DFT results

Sc₂YAlO₆ [Cm, monoclinic]
functional: PBEsol
formation energy: -3.38 eV per atom